orthorhombic Sr2Pt4Ga3Bi (#21), Li_Ga (4-fold site), 1 in 9 by GGA-PBEsol -> density of states within about 0.4 eV of the Fermi level 0.464 states/eV per atom
monoclinic SrCaN4 (#5), Ba_Sr, 1 in 4 by r²SCAN -> density of states within about 0.4 eV of the Fermi level 0.455 states/eV per atom